First-principles data

BEEF-vdW run on Pt3TiTeSe7 (Cm) (remark: doubtful: it relaxed to a cell whose proportions differ from the given one's by over 8%) finished: mean atomic volume = 25 Å^3/atom
DFT-r2SCAN run on BaRu2SiP (I4mm), -3% uniaxial strain parallel to [001] finished: mean atomic volume = 20 Å^3/atom
rVV10 run on C24H15AsF6O8S8 (P-1) finished: mean atomic volume = 11 Å^3/atom
DFT (LDA) run on SrZrSb (I4/mmm), under biaxial strain of +1.2% in the (001) plane finished: mean atomic volume = 28 Å^3/atom